Calculated properties

compound; system; method; remark; result
dissociation of adsorbed Si₂H₆ into adsorbed SiH₃SiH₂ and H on I-precovered Mo(321) (6.3 I atoms per nm²); in-plane cell area 1.11 nm²; rev-vdW-DF2; "this method missed its lab check on clean surfaces' barriers; the layer rearranges into a higher form than its reference, and a lower one may exist; an adsorbate has partly split; the saddle is mainly another motion than the bond's breaking"; E_a of the reverse step, with the products adsorbed apart as the reference 0.96 eV
O vacancy plus F close to the interface between monoclinic-phase HfO₂(001) and amorphous SiO₂; 6.2 Å from interface 1 on the amorphous SiO₂ side; HISS; "one site in one model; includes a wider rearrangement of the stack; not checked against measurements"; "passivation reaction energy (negative if exothermic) exchanging atoms with F2 molecules (Fermi level at mid-gap of monoclinic HfO2) -2.64 eV; passivation reaction energy (negative if exothermic) from HF, releasing 1/2 H2 (Fermi level at mid-gap of monoclinic HfO2) 0.40 eV"